Simulation summary

## dimer-reconstructed Si(100)-(2×1) surface with each dimer atom capped by one F, etch step (*Ge)2(*SiF)SiF + HF(g) → (*Ge)2SiF2 + *SiHF (HF breaking the Si-Si dimer bond; Ge in place of two of the site's Si neighbours), 1.18 nm² surface cell
ωB97M-V//r2SCAN+rVV10 results
remark: r2SCAN+rVV10 missed its lab check on barriers
activation barrier relative to the adsorbed state: 1.61 eV
saddle-point energy relative to the separated reactants: 1.30 eV
Eb,rev: 3.04 eV
overall energy barrier (largest energy rise from any state to any later state): 1.61 eV

## single-silanol-terminated (101) surface of α-cristobalite SiO₂ with a hydroxyl density of 4.9 nm⁻², etch step (*CH2)SiF2(CH3) + HCl(g) → *CH3 + SiClF2(CH3)(g) (HCl breaking the last Si-C back bond), 1.63 nm² surface cell
HSE06-D3(BJ)//r2SCAN+rVV10 results
remark: r2SCAN+rVV10 missed its lab check on barriers
activation barrier relative to the adsorbed reactants: 1.86 eV
saddle-point energy relative to the separated-reactant asymptote: 1.40 eV
reverse activation energy relative to the adsorbed products: 2.40 eV